First-principles data

GGA-PBEsol run on CuInP2S6-type monolayer of CuInP2S6 at the transition state of uniform reversal with its dipole opposite to the polar form's, the polar form is taken with its dipole pointing up, in an applied vertical field D/ε0, positive upward, atoms held fixed (remark: not checked against measurements) finished: energy relative to its polar form at 2 V/nm = 234.41 meV per 10-atom cell